According to r²SCAN+D3(BJ)-ATM, a neutral Al-on-As antisite (site 3 of 6) in In4Al3PAs6 [R3m] (42-atom cell) (remark: doubtful: the moment doesn't fit the electron count, so bands are partly filled on this k-mesh) has a net spin magnetization integrated over the cell of 0.667 μB and a largest local magnetic moment (spin contribution) of 0.095 μB.
At the LDA+U level, Ca-site W in alpha-CaF$_2$ (sublattice concentration 1/8) (remark: doubtful: the cell isn't fully relaxed) shows a net spin magnetization integrated over the cell of 2 μB and a largest local magnetic moment (spin contribution) of 1.547 μB.
At the HSE06 level, P-site Si in AlGaPAs [P3m1] (sublattice concentration 1/9) (remark: doubtful) shows a net spin magnetization integrated over the cell of 0.252 μB and a largest local magnetic moment (spin contribution) of 0.021 μB.
At the PBEsol level, C substituting for N (site 2 of 3) in Ga2Al3N5 [C2/m] (1 in 20) (remark: doubtful) shows a net spin magnetization integrated over the cell of 0.368 μB and a largest local magnetic moment (spin contribution) of 0.092 μB.
At the r²SCAN+rVV10 level, Cd-site Sb (site 1 of 2) in Zn$_2$Cd$_2$S$_3$Se [R3m] (sublattice concentration 1/8) shows a net spin magnetization integrated over the cell of 0.926 μB and a largest local magnetic moment (spin contribution) of 0.276 μB.
At the PBEsol level, Al-site Fe (site 3 of 3) in Al$_3$In$_3$P$_5$Sb [Pm] (sublattice concentration 1/6) (remark: doubtful: the moment doesn't fit the electron count, so bands are partly filled on this k-mesh) shows a net spin magnetization integrated over the cell of 4.11 μB and a largest local magnetic moment (spin contribution) of 3.020 μB.
According to PBEsol, Cu substituting for Zn (site 2 of 4) in Cd4Zn4S3Se5 [P3m1] (1 in 12) (remark: doubtful) has a net spin magnetization integrated over the cell of 0.092 μB and a largest local magnetic moment (spin contribution) of 0.027 μB.
At the TM level, Ge substituting for Bi in CaBiS2Cl [C2/m] (1 in 6) shows a net spin magnetization integrated over the cell of 1 μB and a largest local magnetic moment (spin contribution) of 0.261 μB.
According to r²SCAN, a neutral Se-on-Bi antisite defect (site 1 of 2) in Bi$_4$Pb$_7$Se$_{13}$ [P$\bar{1}$] (48 atoms per supercell) (remark: doubtful) has a net spin magnetization integrated over the cell of 0.111 μB and a largest local magnetic moment (spin contribution) of 0.027 μB.
At the MGGAC level, Cd-site Bi (site 1 of 2) in Cd$_3$MgTe$_4$ [Amm2] (Bi doping level: 8.33%) shows a net spin magnetization integrated over the cell of 1.036 μB and a largest local magnetic moment (spin contribution) of 0.370 μB.
According to HSE06, Te-site Bi (4-fold site) in GaInSTe [Pm] (sublattice concentration 1/8) (remark: doubtful) has a net spin magnetization integrated over the cell of 0.500 μB and a largest local magnetic moment (spin contribution) of 0.071 μB.
At the LDA level, Sn-site Ag in rhombohedral SnCdO$_3$ (Ag doping level: 25%) shows a net spin magnetization integrated over the cell of 1 μB and a largest local magnetic moment (spin contribution) of 0.253 μB.
According to LDA, Se-site Sb (5-fold site) in MnSe [Amm2] (sublattice concentration 1/12) (remark: doubtful: the moment doesn't fit the electron count, so bands are partly filled on this k-mesh) has a net spin magnetization integrated over the cell of 0.791 μB and a largest local magnetic moment (spin contribution) of 4.404 μB.
At the r²SCAN+rVV10 level, a neutral Se vacancy (site 4 of 4) in TlCr5Se8 [C2/m] (28-atom cell) shows a net spin magnetization integrated over the cell of 32 μB and a largest local magnetic moment (spin contribution) of 3.515 μB.
At the optB88-vdW level, Al substituting for Mo in 2H-MoTe2 [P63/mmc] (1 in 8) (remark: doubtful: the moment doesn't fit the electron count, so bands are partly filled on this k-mesh) shows a net spin magnetization integrated over the cell of 0.829 μB and a largest local magnetic moment (spin contribution) of 0.196 μB.
According to PBEsol, Si-site Mg (site 1 of 2) in alpha-Si$_3$N$_4$ (sublattice concentration 1/12) (remark: doubtful: the moment doesn't fit the electron count, so bands are partly filled on this k-mesh) has a net spin magnetization integrated over the cell of 1.5 μB and a largest local magnetic moment (spin contribution) of 0.293 μB.
At the r²SCAN level, S-site Cl in stannite-type ZnCu$_2$GeS$_4$ (Cl doping level: 3.12%) shows a net spin magnetization integrated over the cell of 1 μB and a largest local magnetic moment (spin contribution) of 0.197 μB.
At the r²SCAN+D3(BJ)-ATM level, a neutral Te-on-Sb antisite in a sheet of SnBiSbTe4 (28-atom cell) (remark: doubtful) shows a net spin magnetization integrated over the cell of 1 μB and a largest local magnetic moment (spin contribution) of 0.321 μB.
According to r²SCAN, a neutral Zn-on-Cr antisite defect in Cr$_4$ZnMnS$_8$ [F$\bar{4}$3m] (28 atoms per supercell) (remark: doubtful: the moment doesn't fit the electron count, so bands are partly filled on this k-mesh) has a net spin magnetization integrated over the cell of 11.78 μB and a largest local magnetic moment (spin contribution) of 4.094 μB.
According to BEEF-vdW, a neutral Mg vacancy defect in Zn$_2$CdMgO$_4$ [I$\bar{4}$2m] (32 atoms per supercell) has a net spin magnetization integrated over the cell of 2 μB and a largest local magnetic moment (spin contribution) of 0.339 μB.
At the HSE03 level, a neutral Ir vacancy (next to 1 Fe, 7 Ir and 4 Ru) in RuFeIr4 [Pmmm] (36-atom cell) (remark: doubtful) shows a net spin magnetization integrated over the cell of 20.04 μB.
According to r²SCAN, Mn-site Co (15-fold site) in Mn$_5$Si$_3$ [P6$_3$/mcm] (sublattice concentration 1/20) (remark: doubtful: the cells may be in different spin or electronic states, so their differences needn't come from the stated change) has a net spin magnetization integrated over the cell of 46.99 μB.
At the PBEsol level, Ni substituting for Zn in ZrTiZn4 [F-43m] (1 in 16) (remark: doubtful) shows a net spin magnetization integrated over the cell of 8.351 μB.
At the r²SCAN level, Si-site Cr in Ni$_2$SiO$_4$ spinel (sublattice concentration 1/4) shows a net spin magnetization integrated over the cell of 18 μB.
According to PBEsol, S-site Si (site 4 of 5) in ZnS [Cm] (sublattice concentration 1/20) (remark: doubtful) has a net spin magnetization integrated over the cell of 0.222 μB and a largest local magnetic moment (spin contribution) of 0.050 μB.
At the GAM level, Ge substituting for O (site 1 of 2) in SrZrO3 [Pnma] (1 in 24) shows a net spin magnetization integrated over the cell of 2.001 μB and a largest local magnetic moment (spin contribution) of 0.654 μB.
According to r²SCAN-L, Bi-site Zn in Bi$_2$MgO$_6$ [P4$_2$/mnm] (sublattice concentration 1/8) has a net spin magnetization integrated over the cell of 2.926 μB and a largest local magnetic moment (spin contribution) of 0.354 μB.
At the PBEsol level, Si-site Rh in Si$_2$CN$_4$ [Aea2] (Rh doping level: 25%) shows a net spin magnetization integrated over the cell of 0.984 μB and a largest local magnetic moment (spin contribution) of 0.387 μB.
According to PBEsol, In-site Hg in InAg$_2$MgF$_7$ [Imma] (sublattice concentration 1/4) has a net spin magnetization integrated over the cell of 1 μB and a largest local magnetic moment (spin contribution) of 0.261 μB.
According to r²SCAN, a neutral Cl vacancy defect in GdH$_2$O$_2$Cl [P2$_1$/m] (24 atoms per supercell) (remark: doubtful: the cell isn't fully relaxed) has a net spin magnetization integrated over the cell of 29 μB and a largest local magnetic moment (spin contribution) of 7.007 μB.
At the r²SCAN+rVV10 level, Ni-site Bi in Ni$_2$GeO$_4$ [Fd$\bar{3}$m] (sublattice concentration 1/8) shows a net spin magnetization integrated over the cell of 13.01 μB and a largest local magnetic moment (spin contribution) of 1.657 μB.
At the r²SCAN+rVV10 level, Lu-site Mn in M-type TaLuO$_4$ [C2/c] (sublattice concentration 1/4) shows a net spin magnetization integrated over the cell of 4 μB and a largest local magnetic moment (spin contribution) of 3.469 μB.